{"formula": "Zr3Tl", "sg": "Pm-3m", "xc": "DFT (r2SCAN)", "net spin moment [μB/atom]": 0.0}
{"formula": "ThCoBeGa2", "sg": "I4mm, No. 107", "xc": "DFT (r2SCAN)", "net spin moment [μB/atom]": 0.0}